Calculated properties

crystal & case & functional & remark & Ta 4f7/2 binding energy (referenced to the Fermi level, calibrated to one measured line) [eV] \\
\hline
distorted, bare (100) slab of cubic TaN & surface Ta atom (bonded to H and 5 N; 0.5 Å below the adsorbate-free surface's top heavy atom) beside reacted EtCOOH (split into C3H5O2 (on Ta) and H (on Ta)), coverage 0.65 per nm² & PBEsol ΔSCF on r2SCAN+rVV10 geometries & its lab check passed, but had no case like this; the thin slab distorts; the surface is metastable, as it has a lower form; the slab is probably too thin, so it may be 0.4 eV off; its calibration, in a metal, may not carry over; other products may be lower & 23.58 \\